The reaction Se-Se + H2 → Se-H + H-Se of one molecule with one Se-Se bond in amorphous-phase As<sub>2</sub>Se<sub>3</sub> (minimum over the sampled bonds of this type) was studied in r2SCAN+rVV10 (remark: this method missed its lab check on reaction energies; a learned potential made the glass), where its reaction energy (from the free gas and the empty glass, negative if favourable) equals 0.00 eV.